Computed values

crystal & space group & case & method & remark & result \\
\hline
Li$_2$LaAlO$_4$ & I$\bar{4}$2m & Cd substitutional on Li, substitution level 1/8 & HSE & - & calculated widest gap near the Fermi level 3.699 eV; calculated gap between filled and empty levels 0.576 eV; net spin moment of the cell 1 μB; largest spin moment on one atom 0.160 μB \\
Li$_2$VGeO$_5$ & P4/nmm & Sn substitutional on Ge, substitution level 1/4 & HSEsol & doubtful & calculated widest gap near the Fermi level 3.165 eV \\